[LDA] NaAg2AlF6 [Fm-3m], at 4.5 GPa: theoretical band gap = 1.94 eV
[revTPSS] HfCoC2 [P4/nmm, no. 129] (remark: doubtful: it includes the strain energy of another functional's geometry): energy of formation = -0.44 eV per atom
[PBEsol] Cd2Pt6Si [C2/m, no. 12]: density = 15.85 g/cm³, mean distance to the nearest neighbour = 2.479 Å, lattice constant a = 9.402 Å, lattice constant b = 5.519 Å, lattice constant c = 5.956 Å, β of the conventional cell = 105.2 °
[r2SCAN] Mn4C2PSe [P-6m2, no. 187]: bulk modulus = 119 GPa